Calculated properties

Ga3ScO6 (space group R3) by DFT (r2SCAN) -> mean electron effective mass 0.34 electron masses
SrAl2TiO6 (space group R32) by DFT-PBEsol (remark: doubtful) -> mean electron effective mass 1.50 electron masses
InGaNAs (space group R3m), (0001) plane strained biaxially by -1% by DFT-PBE -> calculated band gap 0.00 eV
K3Fe2Cl7 (space group I4/mmm) by PET-OMat-S (machine-learned potential) -> formation energy -1.48 eV per atom
Ca5Co2Hg (space group I4/mcm) by DFT-PBE -> formation energy -0.06 eV per atom
WMo (space group Cmme) by vdW-DF-cx (remark: without LO-TO splitting) -> highest zone-center phonon frequency 260 cm⁻¹
TaSTe (space group P-6m2) by SevenNet-0 (machine-learned potential) (remark: doubtful: it includes the strain energy of another functional's geometry) -> formation energy -0.71 eV per atom
BaSr2MgGe2O8 (space group P-3m1), -4.5% biaxial strain in the (0001) plane, other dimensions held by PBE+D3(BJ) (remark: doubtful) -> hole mass (harmonic mean over directions) 1.375 m_e